Calculated properties

DFT (r2SCAN) predicts that monoclinic Ba2Sr2PbGeS8 (Pm) has a formation enthalpy of -1.6 eV atom⁻¹.